DFT results

With DFT (r2SCAN), we obtain for Pd5InSe in P4/mmm a Pd 4d projected DOS at the Fermi level (states/eV per Pd atom) of 0.38, an In 5s projected DOS at the Fermi level (states/eV per In atom) of 0.044, an In 5p projected DOS at the Fermi level (states/eV per In atom) of 0.26 and a Se 4p projected DOS at the Fermi level (states/eV per Se atom) of 0.58.

Calculations on orthorhombic CH5N3 in P212121, No. 19 with hybrid DFT (HSE06) yield a calculated direct band gap of 5.99 eV and a calculated E_g (with SOC) of 5.93 eV.

Calculations on monoclinic CsRbBeI4 in P21/m, No. 11 with r2SCAN+rVV10 yield a m*_h,b of 0.40 mₑ, a hole effective mass m_h* at 4° from the (100) normal of 28 mₑ and a hole effective mass m_h* at 4° from [001] of 33 mₑ.

Calculations on orthorhombic Ra2Si5N8 in Pmn21, No. 31 with DFT (r2SCAN) yield a ΔH_f of -1.29 eV atom⁻¹.

Calculations on rhombohedral Sc3Ni8Al in R3m, No. 160 with DFT (r2SCAN) yield an average Bader charge of Sc of 1.52 e, an average Bader charge of Ni of -0.69 e and an average Bader charge of Al of 0.95 e.

Calculations on monoclinic Ba3In4Ge2 in C2/m, No. 12 with DFT (r2SCAN) (remark: metallic, and in good metals electrons carry most of the heat) yield a bulk modulus divided by modulus of rigidity of 1.42, a speed of sound (longitudinal) of 3.49 km/s, a shear wave velocity of 2.10 km/s, an average sound velocity of 2.33 km/s, a θ_Debye of 216 K and a theoretical minimum κ_L of 0.42 W/m·K.

With DFT (r2SCAN), we obtain for Y7Ga2Te2 in Imm2 a G-modulus of 34.2 GPa, an E-modulus of 86.5 GPa, a Poisson's ratio σ of 0.26, a crystallographic density D_x of 5.48 g/cc, a modulus of hydrostatic compression of 60.5 GPa and an A_U of 0.39.

With DFT (r2SCAN), we obtain for Mg6PdGa in I4/mmm an electronic density of states at the Fermi level N(E_F) of 0.28 per eV per atom.

With DFT (r2SCAN), we obtain for FrClO4 in Pnma an average Bader volume per Fr atom of 41.0 Å^3, an average Bader volume per Cl atom of 5.5 Å^3 and an average Bader volume per O atom of 18.0 Å^3.

With DFT (r2SCAN), we obtain for orthorhombic BaNiGe3 in Cmcm, No. 63 a second-order elastic constant C11 of 130 GPa, a second-order elastic constant C12 of 49.8 GPa, a second-order elastic constant C13 of 31.9 GPa, a second-order elastic constant C22 of 123 GPa, a second-order elastic constant C23 of 50.1 GPa and a second-order elastic constant C33 of 125 GPa.

With r2SCAN+rVV10, we obtain for triclinic NiIn2Te4 in P1, No. 1 a volume of 32.0 Å³/atom.

With DFT (r2SCAN), we obtain for hexagonal Ba2LaAu6 in P6/mmm, No. 191 a ΔH_f of -0.80 eV atom⁻¹.